DFT results

LDA gives an ultrathin sheet of Sb₆SSe₄Te₄ (Cm) (layer count 2) a me* of 0.10 mₑ.
r2SCAN predicts that ordered Hf₀.₅Zr₀.₅GeO₄ (I4̄) has a me* of 1.04 mₑ.
AM05 predicts that Zn2Cd3S4Te (I-4m2) (remark: doubtful: the gap is so narrow that the bands may be inverted) has a me* of 0.10 mₑ.
PBE predicts that Y4MgZnSe8 (F-43m) has a me* of 0.23 mₑ.
PBEsol predicts that MgCdZn2O4 (Amm2) has a me* of 0.17 mₑ.
r2SCAN+D3(BJ) gives WSSe (Cm) (remark: doubtful) a me* of 0.54 mₑ.
LDA gives an ultrathin sheet of ordered In₀.₇₅Ga₀.₂₅Se₀.₇₅S₀.₂₅ (Cm) (layer count 2) a me* of 0.17 mₑ.
PBEsol predicts that ordered Mo₀.₅W₀.₅O₂Cl₂ (Pm) (remark: doubtful) has a me* of 0.95 mₑ.